DFT results

Within PBEsol + defect scattering theory, F substituting for Mo in an off-center position in tetragonal MoSi₂ [I4/mmm, no. 139] (remark: not checked against measurements; only the initial slope, as a whole at.% may add far less) is found to have a Tr(Δρ0)/(3c) (c → 0) of 84.4 μΩ cm per at.%.
Within RPBE + defect scattering theory, Ru on Al's site in Al3Zr [I4/mmm] (the 4d Al site, D023 structure) (remark: not checked against measurements) is found to have a Tr(Δρ0)/(3c) (c → 0) of 62.2 μΩ cm per at.%.
Within PBEsol + defect scattering theory, a Mo_Al center in monoclinic Al₈Mo₃ [C2/m, no. 12] (the 4i Al position whose shortest interatomic distance is 2.55 Å, to Mo, lattice parameter β = 101°) (remark: not checked against measurements; only the initial slope, as a whole at.% may add far less; may not be converged with the cell's size; may not be converged with the k-points) is found to have a Tr(Δρ0)/(3c) (c → 0) of 5210 μΩ cm per at.%.
Within r2SCAN + defect scattering theory, a Ru_Cu center in monoclinic AlCu [C2/m, no. 12] (the 4i Cu position whose shortest interatomic distance is 2.49 Å, to Al, lattice parameter β = 125°) (remark: not checked against measurements) is found to have a Tr(Δρ0)/(3c) (c → 0) of 13.2 μΩ cm per at.%, a residual resistivity increase per at.% of defects along [100], dilute limit of 15.2 μΩ cm per at.%, a dρ_0,b/dc (c → 0) of 9.72 μΩ cm per at.% and a Δρ0,c per at.% in the dilute limit of 13.8 μΩ cm per at.%.